Crystal & System & Theory & Result \\
\hline
Pca2₁ ZrO$_2$ with Sc on 6.25% and W on 3.12% of the cation sites & σ = 0, single SQS configuration, Zr$_{29}$Sc$_2$WO$_{64}$ & r2SCAN+rVV10 & effective coordination number of Sc 6.5; mean bond distance of Sc to its bonded neighbours 2.151 Å; effective coordination number of Zr 6.7; mean bond distance of Zr to its bonded neighbours 2.144 Å; effective coordination number of W 6.2; mean bond distance of W to its bonded neighbours 1.963 Å \\
antipolar o-Hf$_{0.5}$Zr$_{0.5}$O$_2$ (Pbca) containing 3.12% Al and 3.12% Sc on a cation basis plus compensating V_O on 1.56% of the O sublattice & σ = 0, single SQS configuration, Hf$_{15}$Zr$_{15}$AlScO$_{63}$ & r2SCAN+rVV10 & effective coordination number of Sc 6.8; mean bond distance of Sc to its bonded neighbours 2.175 Å; effective coordination number of O 3.4; mean bond distance of O to its bonded neighbours 2.126 Å \\